cubic BAs [F-43m] / HSE06 (partly with r²SCAN force constants) + 3- and 4-phonon and isotope scattering (remark: not checked against measurements) / average scattering rate τ⁻¹ of 1.5 THz phonons at room temperature: 3.4 ns⁻¹ / average scattering rate τ⁻¹ of 2 THz phonons at room temperature: 7.0 ns⁻¹ / average scattering rate τ⁻¹ of 3 THz phonons at room temperature: 7.5 ns⁻¹ / average scattering rate τ⁻¹ of 4 THz phonons at room temperature: 4.8 ns⁻¹ / average scattering rate τ⁻¹ of 6 THz phonons at room temperature: 3.5 ns⁻¹ / average scattering rate τ⁻¹ of 8 THz phonons at room temperature: 8.4 ns⁻¹